Calculated properties

rev-vdW-DF2 gives a neutral S monovacancy in Pd1 Pt1 S1 Se3 (P2_1) (24-atom cell) a mean outward shift of the defect site's first shell of neighbours of -0.030 Å and a largest shift of a host atom of 0.420 Å.
PBE+D3 predicts that a neutral In monovacancy in CuPt-ordered GaInAs2 (28-atom cell, from the pure elements) (remark: doubtful: it includes the strain energy of another functional's geometry) has a defect formation energy of 2.6 eV.